First-principles data

Within r2SCAN meta-GGA, Li17MnN6 (#71) is found to have a volume per atom of 11.0 Å^3/atom.
A (112) slab of Zr3Ti2Si3 (#42) was studied in r2SCAN meta-GGA, where its surface formation energy equals 1.90 J/m2.
FeGa2O4 (I41/amd) was studied in r²SCAN+U, where its bulk modulus B equals 191 GPa.
Within r2SCAN meta-GGA, Li2MgPd2 (#164) is found to have a rigidity modulus of 16 GPa and a Young modulus of 44 GPa.
Within r²SCAN+rVV10, Ag3TaTe4 (#215) is found to have a ρ_calc of 6.57 g/cc, an energy above the convex hull of competing phases of 0 meV atom⁻¹ and an energy of cohesion of 3.70 eV per atom.
Fe2GaB2 (Cmmm) was studied in r²SCAN, with faces that a learned potential relaxed and DFT didn't, where its formation energy of a 5 nm nanoparticle from MLIP-relaxed slabs (no DFT relaxation) equals 0.010 eV per atom.
Mg3SiPo (#166) was studied in r²SCAN+rVV10, where its calculated band gap equals 0.89 eV.
Within r²SCAN+rVV10, a (103) slab of stannite Cu2CdSiTe4 (#121) is found to have a surface formation energy of 0.54 J/m2.
NaLiCa2Mn2V4(PO4)6 (P1) was studied in r²SCAN+U, where its formation energy equals -2.62 eV per atom.
Within r2SCAN meta-GGA, B2 HfRh is found to have a current spin polarisation (positive for majority spin) of 0.00 %, a lowest intraband plasma frequency over all polarization directions of 7.14 eV, a largest principal value of the plasma frequency tensor of 7.14 eV, a ρλ product of 6.2 10⁻¹⁶ Ω m², a ρ × λ (best axis) of 6.2 10⁻¹⁶ Ω m² and a ρ0λ along the worst transport axis of 6.2 10⁻¹⁶ Ω m².
Within r²SCAN+rVV10, C4N4S3 (#60) is found to have a rigidity modulus of 8 GPa and a Young modulus of 21 GPa.
Y4C9 (#220) was studied in a learned potential, on a structure that the potential relaxed and DFT didn't, where its mean atomic volume of the structure optimised with a machine-learned potential and not with DFT equals 13.14 Å^3/atom, its MLIP formation energy (MLIP-relaxed structure, no DFT relaxation) equals -0.173 eV per atom and its ML-potential decomposition energy (negative if stable, structure relaxed by the potential and not by DFT) equals 206 meV atom⁻¹.
Ag(BF4)F2 (#2) was studied in r²SCAN+rVV10, where its bulk modulus B equals 25 GPa.
Within r2SCAN meta-GGA, CsHf2N3 (#160) is found to have a bulk modulus B of 136 GPa.
Mg3Pt6HgGa2 (#139) was studied in r2SCAN meta-GGA, where its formation energy equals -0.71 eV per atom.
A (112) slab of GaAlGeO5 (#14) was studied in r2SCAN meta-GGA, where its surface formation energy equals 1.09 J/m2.